Simulation summary

Y5Pd4Ga (space group P4/mmm), neutral Ga vacancy, 40-atom cell by SG4 -> density of states within about 0.4 eV of the Fermi level 0.655 states/eV per atom
Zr3Nb2Sn3 (space group P63/mcm), neutral V_Sn, 32 atoms per supercell by r2SCAN -> density of states within about 0.4 eV of the Fermi level 0.662 states/eV per atom
TaNiGe (space group P-62m) by PBEsol -> density of states within about 0.4 eV of the Fermi level 0.688 states/eV per atom
SrPt2Cd4 (space group P42/mnm), neutral Sr_Pt, 28 atoms per supercell by HSE06 -> density of states within about 0.4 eV of the Fermi level 0.320 states/eV per atom
Mg13Ag2 (space group P-1), Cd_Ag, 1 of 6 replaced by OFR2 -> density of states within about 0.4 eV of the Fermi level 0.360 states/eV per atom
YSc2ZrSb2 (space group I4mm), neutral V_Zr, 30 atoms per supercell by r2SCAN -> density of states within about 0.4 eV of the Fermi level 0.987 states/eV per atom
La8GeSe4S3 (space group R-3m), Br_Se (site 2 of 2), with 12.5% bromine by r2SCAN+SOC -> density of states within about 0.4 eV of the Fermi level 0.485 states/eV per atom
Pd3In (space group Pm-3m) by AM05 -> density of states within about 0.4 eV of the Fermi level 0.797 states/eV per atom